{"formula": "surface reaction Zn(C2H5)2_ads → Zn(C2H5)_ads + C2H5_ads on Mo(110) with an I precoverage of 5.3 × 10¹⁴ atoms/cm²", "case": "1.12 nm² of surface per periodic cell", "xc": "harmonic transition-state theory on rev-vdW-DF2", "remark": "this method missed its lab check on clean surfaces' barriers; may be too fast, as any rise to the separated fragments isn't counted", "log10 of the forward rate coefficient in s⁻¹ at 200 °C": 11.5, "log10 of the forward rate coefficient in s⁻¹ at 300 °C": 11.6, "log10 of the forward rate coefficient in s⁻¹ at 400 °C": 11.8, "common logarithm of the reaction probability per surface collision from the gas phase at 300 °C, layer blocking not included": 0.0}